Computed values

Within r2SCAN meta-GGA, Y2O2Te in P-3m1 is found to have a total magnetic moment per atom of 0.00 μ_B/atom. Within r2SCAN meta-GGA, Zr3SiO8 in I-42m is found to have a total magnetic moment per atom of 0.00 μ_B/atom. chalcopyrite CdSnAs2 was studied in r2SCAN meta-GGA, where its total magnetic moment per atom equals 0.00 μ_B/atom. Mg2Pt3O8 in R-3m was studied in r2SCAN meta-GGA, where its total magnetic moment per atom equals 0.00 μ_B/atom. PdSeS in P212121 was studied in vdW-DF3-opt2, where its total magnetic moment per atom equals 0.00 μ_B/atom. Within r2SCAN+rVV10, BaAg2Se2 in C2/m is found to have a total magnetic moment per atom of 0.00 μ_B/atom. β-ZrNI was studied in r2SCAN+rVV10, where its total magnetic moment per atom equals 0.00 μ_B/atom. CdSnSb2 in I-42d was studied in r2SCAN meta-GGA, where its total magnetic moment per atom equals 0.00 μ_B/atom. CdZn4Se5 in I-4m2 was studied in HSE06+D3, where its total magnetic moment per atom equals 0.00 μ_B/atom. Within r2SCAN meta-GGA, NiPt4 in I4/m is found to have a total magnetic moment per atom of 0.50 μ_B/atom. Within r2SCAN meta-GGA, GeV4Se4S4 in F-43m (remark: the magnetic order is undecided) is found to have a total magnetic moment per atom of 0.00 μ_B/atom. PCl2F in Pnma was studied in r2SCAN+rVV10, where its total magnetic moment per atom equals 0.00 μ_B/atom. Within r2SCAN+U, CuMoO4-III is found to have a total magnetic moment per atom of 0.00 μ_B/atom. Sr3Ni4Zn4 in Immm was studied in r2SCAN meta-GGA, where its total magnetic moment per atom equals 0.00 μ_B/atom. Within r2SCAN meta-GGA, Ta2Be17 in R-3m is found to have a total magnetic moment per atom of 0.00 μ_B/atom. TiCrMn in Amm2 was studied in r2SCAN meta-GGA, where its total magnetic moment per atom equals 0.00 μ_B/atom.